First-principles data

AlN (P6_3mc, #186), wurtzite structure, in tension along [2-1-13], other stresses relaxed by DFT-r2SCAN => small-strain Young's modulus 320 GPa
CdTe (F-43m, #216), in tension along [111], other stresses relaxed by DFT-r2SCAN => small-strain Young's modulus 52 GPa
HfN (Fm-3m), in tension along [100], other stresses relaxed by DFT-r2SCAN => small-strain Young's modulus 608 GPa
Cu (Fm-3m, #225), in compression along [110], other stresses relaxed by DFT-r2SCAN => small-strain Young's modulus 159 GPa
CoSi2 (Fm-3m), fluorite-type structure, in tension along [210], other stresses relaxed by DFT-r2SCAN => small-strain Young's modulus 184 GPa
MoSi2 (I4/mmm, #139), C11b structure, in tension along [100], other stresses relaxed by DFT-r2SCAN => small-strain Young's modulus 384 GPa
TaLiO3 (R3c, #161), LiNbO3-type structure, in tension along [10-11], other stresses relaxed by DFT-r2SCAN => small-strain Young's modulus 238 GPa
Ir (Fm-3m, #225), in tension along [210], other stresses relaxed by DFT-r2SCAN => small-strain Young's modulus 564 GPa
TiN (Fm-3m, #225), in tension along [110], other stresses relaxed by DFT-r2SCAN => small-strain Young's modulus 484 GPa
ZrN (Fm-3m), in tension along [100], other stresses relaxed by DFT-r2SCAN => small-strain Young's modulus 496 GPa
Mo (Im-3m, #229), in tension along [110], other stresses relaxed by DFT-r2SCAN => small-strain Young's modulus 295 GPa
GaP (F-43m, #216), in tension along [110], other stresses relaxed by DFT-r2SCAN => small-strain Young's modulus 149 GPa